Simulation summary

LiFeP [P4/nmm], +4.5% uniaxial strain along [110], other dimensions held | PBEsol | density of states N(E) averaged over approximately E$_{F}$ ± 0.2 eV 0.506 states/eV per atom | E$_{strain}$ 16.06 meV per atom | σ$_{uniaxial}$ (tensile > 0) 8.427 GPa
ZrNbN$_{2}$ [P-6m2], (0001) in-plane biaxial strain of -1% | PBEsol | density of states N(E) averaged over approximately E$_{F}$ ± 0.2 eV 0.344 states/eV per atom | ⟨v$_{F}$⟩ 4.488 10⁵ m/s | E$_{strain}$ 4.617 meV per atom | avg. in-plane stress (+ = tension) -6.650 GPa
ZrHg$_{3}$ [Pm-3m], same cell size and shape as ZrIr$_{3}$ | PBE | density of states N(E) averaged over approximately E$_{F}$ ± 0.2 eV 0.671 states/eV per atom | ⟨v$_{F}$⟩ 4.052 10⁵ m/s | directionally averaged bare plasma frequency 4.737 eV | directionally averaged resistivity–mean free path product 11.15 10⁻¹⁶ Ω m²
Fe (elemental iron) [Fm-3m] | PW91 (remark: doubtful) | density of states N(E) averaged over approximately E$_{F}$ ± 0.2 eV 1.693 states/eV per atom | ⟨v$_{F}$⟩ 3.619 10⁵ m/s | Voigt–Reuss–Hill shear modulus 130.9 GPa | isotropic Young's modulus in the Voigt–Reuss–Hill (VRH) scheme 342.3 GPa | elastic stiffness constant C$_{11}$ 400.0 GPa | elastic stiffness constant C$_{12}$ 243.5 GPa; vs experimental value: Fe (Im-3m): Young's modulus 206 GPa (commercially pure); Fe (α, Im-3m): shear modulus 82 GPa (293 K)